Formula; Symmetry; System; Theory; Volume per atom [Å³/atom]
niobium germanide Nb11Ge4; C2/m; no spin; r2SCAN; 17.4
lanthanum titanium gold oxide La2TiAu4O2; Cmce; no spin; r2SCAN; 20.1